Computed values

[DFT (LDA)] HfTiO4 (P-421m), (100) surface, 4.7 Å film: electron affinity = 4.39 eV
[HSE06@PBE] GeSiO4 (P21/c), (001) surface, 9.4 Å film: electron affinity = 4.06 eV
[HSE06@PBE] orthorhombic WO2Cl2 (Pmc2_1), sheet, 2 layers: electron affinity = 5.67 eV
[PBE0@PBE] tetragonal ordered Cd0.8Hg0.2Te (I-4), (100) facet, 15.4 Å film: electron affinity = 3.84 eV